Simulation summary

rhombohedral Li2SbNbO6 (space group #148) by DFT (PBE) → calculated band gap 2.86 eV
rhombohedral Hf4WSi5 (space group #166), at a pressure of 3 GPa by r2SCAN meta-GGA → density of states within about 0.2 eV of the Fermi level 0.213 states/eV per atom
cubic NaMoS3 (space group #221) by DFT (PBE) → density of states within about 0.2 eV of the Fermi level 0.535 states/eV per atom
orthorhombic RbPbI2Br (space group #47) by PBE+D3(BJ) → electron effective mass 0.24 m_e
tetragonal FeCo2Pt3Ni2 (space group #99) by RPBE → formation energy -0.08 eV/atom
ZrW2Mo (space group P2/m), +3% shear strain between [001] and [010] by DFT (PBE) → density of states within about 0.2 eV of the Fermi level 0.794 states/eV per atom, mean Fermi velocity 4.874 10⁵ m/s, energy relative to the unstrained cell 3.719 meV/atom, shear stress 2.289 GPa
orthorhombic niobium pentoxide (space group #65) by PBE0@PBE → calculated smallest direct gap 4.721 eV [experimental value: Nb2O5 (orthorhombic, Pbam): band gap = 3.5 eV]
Bi2Te2Se, sheet, +2% biaxial strain in its plane by DFT-LDA → electron effective mass 0.09 m_e
tetragonal Hf4CN2 (space group #119), ε_biax = -1.6% in the (100) plane by DFT (PBEsol) → calculated band gap 0.00 eV
tetragonal RbCuAlN2 (space group #115) by DFT (PBEsol) → density of states within about 0.2 eV of the Fermi level 0.626 states/eV per atom, spin polarisation near the Fermi level 16.80 %, largest spin moment on one atom 0.158 μB
orthorhombic YSc2In2N5 (space group #71), ε_biax = +0.8% in the (001) plane by DFT (PBE) → lowest optical phonon at the zone centre (negative if imaginary) 91.01 cm⁻¹
ScBCO, 2D form by DFT (PBE) → calculated smallest direct gap 0.480 eV